PBE+D3(BJ) gives a sheet of Bi2STe2 [R-3m] (layer count 2) a lowest zone-centre optic mode frequency (negative when imaginary) of 15.70 cm⁻¹. vdW-DF-cx gives the (11-20) surface of RhCo [P-6m2] (3.9 Å film) (remark: doubtful: it includes the strain energy of another functional's geometry) a γ_surf of 3.07 J m⁻². Experiment gives CTa (Fm-3m) a = 4.454 Å (NaCl type, powder, 300 K, X-ray diffraction). PBE gives rock-salt CTa a lattice parameter a of 4.478 Å. Measurements on InN (P63mc) find an electron affinity of 5.8 eV (approximate). HSE06 gives the (110) surface plane of zinc-blende InN (5.4 Å thick film) an electron affinity χ of 4.47 eV. PW91 gives the (110) surface of Si3C2Ge [C2221] (9.1 Å film) an electron affinity χ of 4.26 eV. LDA predicts that F12InScY2 [I-42m] (remark: doubtful: it includes the strain energy of another functional's geometry) has an enthalpy of mixing ΔH_mix from the C2 end members YScF6 and YInF6 of -3.258 meV atom⁻¹. MACE-MPA-0+D3(BJ) (machine-learned potential) gives an aluminum dopant on a mercury site (AlHg) (next to 3 Se and 1 Te) in ordered HgSe0.5Te0.5 [R3m] (1 of 14 replaced) a substitution energy E_sub of -0.88 eV. r²SCAN predicts that a zirconium dopant on a scandium site (ZrSc) in BC2Sc2 [I4/mmm] (1 of 10 replaced) has a lattice parameter a of 3.341 Å, a unit-cell parameter c of 10.67 Å, a mean distance between the dopant and its 5 nearest neighbours of 2.336 Å and a ΔV/V (per-atom volumes) of 0.013 %. PBEsol gives Ni2Cu3 [R-3m] a mean density of states in a window of roughly ±0.2 eV centred on EF of 0.678 states/eV per atom. r²SCAN+D3(BJ)-ATM gives the neutral molybdenum self-interstitial (Mo_i) in Mo3ReS8 [Pmm2] (24-atom supercell, referenced to the pure elements) a formation enthalpy of 1.83 eV. r²SCAN predicts that Si3CGe2 [P3m1] (under +2.25% of biaxial strain in the (0001) plane (on the ordered crystal's own axes)) has a mean density of states in a window of roughly ±0.4 eV centred on EF of 0.093 states/eV per atom. PBE predicts that the (11-20) surface plane of ordered CdS0.2Te0.8 [R3m] (4.6 Å thick film) has an electron affinity χ of 3.56 eV. PBEsol predicts that an aluminum dopant on a silicon site (AlSi) (site 4 of 4) in ordered Sn0.2Si0.8C [R3m] (1 of 16 replaced) (remark: doubtful) has a substitution energy E_sub of 1.09 eV. r²SCAN gives a sheet of BrClPb an electron affinity χ of 4.17 eV. PBE gives AlAs12Ga4In7 [P1] a ρ of 5.137 g/cm3, a mean NN distance of 2.545 Å, a lattice parameter a of 8.161 Å, a unit cell dimension b of 8.458 Å, a unit-cell parameter c of 10.96 Å and a mean separation ⟨d⟩ between indium and its 4 closest neighbors of 2.657 Å. MACE-MPA-0 (machine-learned potential) gives CoPtSi2 [P2_1] a compression modulus of 207 GPa. PBEsol gives AgCuNiSn [F-43m] a mean density of states in a window of roughly ±0.4 eV centred on EF of 0.400 states/eV per atom. LDA gives an antimony dopant on a hafnium site (SbHf) (site 1 of 2) in C4Hf2MoSi [P3m1] (1 of 8 replaced) (remark: doubtful) a mean density of states in a window of roughly ±0.4 eV centred on EF of 0.437 states/eV per atom. r²SCAN gives Ge substituting for Si (site 1 of 8) in Ti2NbVSi8 [Pmm2] (12.5% Ge) a mean density of states in a window of roughly ±0.4 eV centred on EF of 0.404 states/eV per atom. PBE0@PBE gives a (010) film of Ga2Se3 (thickness of about 12 Å, with substitution of the outermost Se by Te) a calculated electronic band gap of 2.69 eV. PBEsol gives the (110) surface of NiCuSe2S2 [P2/m] (5.8 Å film) a mean density of states in a window of roughly ±0.2 eV centred on EF of 0.597 states/eV per atom. PBEsol gives SrCaCd4Sb4 [P-3m1] a formation energy of -0.48 eV/atom. LDA gives a sheet of Ge2S5Sc2 [P-3m1] (layer count 2) an ionization energy of 6.03 eV. PBE+D3(BJ) gives the (100) surface plane of monoclinic GaInO3 (12.7 Å thick film) (remark: doubtful: it includes the strain energy of another functional's geometry) a γ_surf of 0.72 J m⁻². PBE gives a carbon dopant on a nitrogen site (CN) (site 1 of 6) in N6Nb4TaTi [P3m1] (5.56% C substitution) a mean density of states in a window of roughly ±0.4 eV centred on EF of 0.323 states/eV per atom. RPBE predicts that a (001) film of BTa (thickness of about 8 Å, with substitution of the outermost Ta by W) has a mean density of states in a window of roughly ±0.2 eV centred on EF of 0.525 states/eV per atom. PBE predicts that Co2Fe3Ni [P4/mmm] has a mean density of states in a window of roughly ±0.4 eV centred on EF of 0.984 states/eV per atom, a spin polarization near the Fermi level of -69.37 % and a maximum atom-resolved spin moment of 2.793 μB. PBE predicts that tin at a substitutional site (SnGe) in diamond-cubic Ge (1 of 32 replaced) has a lattice parameter a of 5.784 Å, a mean distance between the dopant and its 4 nearest neighbours of 2.633 Å and a ΔV/V (per-atom volumes) of 1.301 %. r²SCAN gives neutral carbon on the silicon site (CSi) in C2SiTi3 [P6_3/mmc] (supercell size: 48 atoms) a mean density of states in a window of roughly ±0.4 eV centred on EF of 0.300 states/eV per atom. In the lab, O2Si (phase not stated) shows a mean surface energy of 0.307 J/m² (silica). LDA gives the (001) surface plane of stishovite (O2Si) (5.3 Å thick film) a γ_surf of 1.62 J m⁻². HSE06@PBE predicts that BiSbSeTe2 [R3m] has a calculated smallest valence-to-conduction band gap at the same k-point of 0.444 eV. MACE-MPA-0+D3(BJ) (machine-learned potential) predicts that the (11-20) surface plane of ordered KCl0.5Br0.5 [R-3m] (4.5 Å thick film) has a γ_surf of 0.38 J m⁻².